| Formula | Symmetry | Case | Functional | Remark | Result |
|---|---|---|---|---|---|
| a-HfO2 surface, OH coverage 6.7 nm⁻² | - | etch step *Hf + *OH + HF(g) → *Hf-F + H2O(g) (HF turning OH into H2O), cell area 1.19 nm² | transition-state theory on rev-vdW-DF2//r2SCAN+rVV10 | not checked against measurements; one patch of a glass that a learned potential made; other bonds change too; the products lie above the transition state | common logarithm of the elementary-step rate constant in s⁻¹ at 25 °C, referenced to an intermediate 9.2; common logarithm of the elementary-step rate constant in s⁻¹ at 250 °C, referenced to an intermediate 10.9; common logarithm of the elementary-step rate constant in s⁻¹ at 600 °C, referenced to an intermediate 11.8 |
| m-zirconia | - | Cl-for-O substitution, charge 0, spin 1/2, on the O site with 3 Zr at a mean 2.09 Å, about C1 symmetry, nucleus: Zr with 6 O at 2.10 to 2.27 Å and 1 Cl at 2.44 Å, with the most spin | hybrid DFT (HSE06) | hardly checked against measurements for such a metal; the orbital term is left out, and may be large; the isotropic part lacks core polarization | Zr-91 spin-dipolar hyperfine constant A_dip (A∥ = A_iso + 2A_dip) -10.6 MHz |
| In-Ga-Zn oxide (amorphous, 1:2:1 metal atomic ratio) | - | Ga atom (bonded to 4 O at 1.83 to 1.89 Å) (the lower in coupling of 2 such), defect-free, melt-quenched sample 4 | LAK on r2SCAN geometries | such values missed their lab check; a learned potential made the glass | ⁷¹Ga quadrupolar coupling constant C_Q -16.0 MHz |
| In-Ga-Zn oxide (amorphous, 5:1:3 metal atomic ratio) | - | O atom (bonded to 3 In; 2.97 Å from the defect) at an O vacancy holding two H (charge 0; as two H on metals; the missing O was bonded to 3 In and 1 Zn; nearest metals In at 1.9 Å, In at 2.5 Å, In at 2.5 Å, Zn at 2.6 Å and In at 3.6 Å) | DFT (r2SCAN) | not checked against measurements; a learned potential made the glass; with the core hole its sign may differ | initial-state O 1s core-level binding energy shift relative to the O average in the defect-free film -0.53 eV; initial-state chemical shift of the O 1s XPS binding energy from the same atom's defect-free value -0.17 eV |
| glassy InGaZnO4 | - | O atom (neighbours Zn at 1.85 Å (which has 3 O), Zn at 1.97 Å (5 O), In at 2.09 Å (5 O); 2.97 Å from the defect) at an O vacancy (charge +2; the missing O was bonded to 2 In, 1 Ga and 1 Zn; nearest metals Zn at 2.5 Å, In at 2.5 Å, Ga at 2.7 Å, In at 2.8 Å and Zn at 3.1 Å) | DFT (r2SCAN) | such values missed their lab check; a learned potential made the glass | oxygen-17 quadrupolar coupling C_Q 3.94 MHz; quadrupolar asymmetry parameter η_Q 0.86 |
| a free-standing (11-20) film of 6 cation layers cut from α (corundum, R-3c) Ga2O3 | - | indexed on a 5.0 × 5.0 × 13.4 Å cell, with 2 H2O taken up on each face per 39 Å² cell | r2SCAN+rVV10 | not checked against measurements | longitudinal surface stress along the 5.33 Å edge of the surface cell (negative if compressive) -1.55 N/m; surface stress σ_s perpendicular to the 5.33 Å cell vector (negative if compressive) 0.55 N/m; shear surface stress along the 5.33 Å cell edge (absolute value) 0.38 N/m |
| CuAl2 (copper dialuminide) | I4/mcm | Ti-for-Cu substitution | DFT (r2SCAN) | not checked against measurements | formation energy relative to the most stable Ti site in the extreme Cu-rich limit, where a native defect has zero formation energy 2.15 eV; formation energy relative to the most stable Ti site in the extreme Al-rich limit, where a native defect has zero formation energy 0.81 eV; formation energy relative to the most stable Ti site, at the midpoint of the chemical potential range 1.48 eV |
| amorphous SiO2 surface bearing 4.1 OH groups per nm² | - | reaction O-[C3H9Si]* + MoCp2H2 → O-MoH(C5H5)2* + [C3H9Si]H (MoCp2H2 = bis(cyclopentadienyl)dihydridomolybdenum) at a full inhibitor layer of (dimethylamino)trimethylsilane (bound by SiMe3(NMe2) + H* → SiC3H9* + C2H7N; 2.8 per nm²), less one molecule per cell,, in-plane cell area 1.45 nm², pressure of the gas 10 Pa | transition-state theory on ωB97M-V//r2SCAN+rVV10 | not checked against measurements; from a constrained structure, not a true saddle; one patch of a glass that a learned potential made; the slab has a lower form; with estimated vibrations | lg(k/s⁻¹) for the reaction starting from the adsorbed state, 250 °C -18.7 |